Simulation summary

La2PdGe (Amm2); SCAN+rVV10 (remark: doubtful: it includes the strain energy of another functional's geometry); energy of formation: -0.93 eV per atom
PbSnTe2 (#166); BEEF-vdW; energy of formation: -0.36 eV per atom
TaRe2S5Se (P3m1); DFT-LDA (remark: doubtful); energy of formation: -0.67 eV per atom
YZrAg2 (Amm2); GGA-PBEsol; energy of formation: -0.12 eV per atom